AlGa3S4Br4 in #8
functional: rVV10
remark: doubtful
directionally averaged hole effective mass (harmonic mean): 1.183 m₀

Sr3GeO5 in #215
functional: HSE06 hybrid DFT
remark: doubtful
directionally averaged hole effective mass (harmonic mean): 1.460 m₀

NaNbTe2 in #187
functional: MGGAC
remark: doubtful
directionally averaged hole effective mass (harmonic mean): 0.539 m₀

RaO in #194
functional: r2SCAN+SOC
remark: doubtful
directionally averaged hole effective mass (harmonic mean): 0.863 m₀

K6ZnCdH10 in #121, +2% equibiaxial strain in (001)
functional: DFT (PBEsol)
directionally averaged hole effective mass (harmonic mean): 1.807 m₀
E(ε) − E(0): 1.010 meV atom⁻¹
average in-plane stress (σxx + σyy)/2 (tensile > 0): 0.537 GPa

Ga2SiO5 in #62
functional: r2SCAN meta-GGA
directionally averaged hole effective mass (harmonic mean): 2.988 m₀

ZnAl4As4S in R3m, -3.6% biaxial strain in the (0001) plane, other dimensions held
functional: MS2
directionally averaged hole effective mass (harmonic mean): 0.377 m₀

Pt5PdS12 in C2/m
functional: rev-vdW-DF2
directionally averaged hole effective mass (harmonic mean): 1.445 m₀

scheelite ScVO4
functional: SCAN
remark: doubtful
directionally averaged hole effective mass (harmonic mean): 1.843 m₀

NaAu3ZrTe4 in #111, -3.6% equibiaxial strain in (100)
functional: mTASK
remark: doubtful
directionally averaged hole effective mass (harmonic mean): 0.549 m₀

C5OsSe5 in C2/c, on the lattice of C5FeSe5
functional: r2SCAN meta-GGA
directionally averaged hole effective mass (harmonic mean): 1.066 m₀

C9H6FNO3Te in #2
functional: HSE06+D3
remark: doubtful
directionally averaged hole effective mass (harmonic mean): 2.981 m₀

Ag3P11 in #8, under biaxial strain of -4.5% in the (001) plane, other dimensions fixed
functional: r2SCAN meta-GGA
directionally averaged hole effective mass (harmonic mean): 0.308 m₀
E(ε) − E(0): 45.42 meV atom⁻¹
average in-plane stress (σxx + σyy)/2 (tensile > 0): -8.640 GPa

C6H16O4P2 in P-1, at 8 GPa
functional: rVV10
remark: doubtful
directionally averaged hole effective mass (harmonic mean): 1.446 m₀

CaPdO3 in #186
functional: HLE17
directionally averaged hole effective mass (harmonic mean): 2.452 m₀

GaAlN2 in #8, under biaxial strain of +1.5% in the (100) plane, other dimensions fixed
functional: DFT (PBEsol)
directionally averaged hole effective mass (harmonic mean): 0.525 m₀
E(ε) − E(0): 7.145 meV atom⁻¹
average in-plane stress (σxx + σyy)/2 (tensile > 0): 6.908 GPa

Zn2Hg3Te5 in I-4m2
functional: TASK
directionally averaged hole effective mass (harmonic mean): 0.126 m₀

H8NC3Cl in P21/c, +2.4% uniaxial strain along [010], other dimensions held
functional: PBEsol+D3
directionally averaged hole effective mass (harmonic mean): 3.913 m₀

CH4P2O in #113, under 3 GPa
functional: optB88-vdW
directionally averaged hole effective mass (harmonic mean): 1.067 m₀

Al2B4PAs5 in Cm
functional: TASK
directionally averaged hole effective mass (harmonic mean): 0.325 m₀

PbI2, free-standing 2D crystal, in-plane εxx = εyy = +0.5%
functional: WC
directionally averaged hole effective mass (harmonic mean): 1.171 m₀
E(ε) − E(0): 0.165 meV atom⁻¹
avg. in-plane σ2D (tension > 0): 0.091 N/m

InAl2BAs4 in #8
functional: LAK
directionally averaged hole effective mass (harmonic mean): 0.267 m₀

YScAl2N4 in #119
functional: r2SCAN meta-GGA
directionally averaged hole effective mass (harmonic mean): 0.442 m₀

C3H20N4Te10 in #42
functional: DFT-LDA
remark: doubtful
directionally averaged hole effective mass (harmonic mean): 2.889 m₀